At the HSE06 on r2SCAN geometries level, a Zn atom (bonded to 3 O; 2.56 Å from the defect) at an O vacancy holding two H (charge +2; as one H on metal and a hydroxyl; the missing O was bonded to 1 Ga and 2 Zn; nearest metals Ga at 1.8 Å, Zn at 2.5 Å, Zn at 2.8 Å, In at 3.1 Å and Ga at 3.7 Å) in a-InGaZnO4 (low density, 4.75 g/cc) (remark: such values missed their lab check; a learned potential made the glass) shows a quadrupole coupling C_Q of ⁶⁷Zn of 54.4 MHz.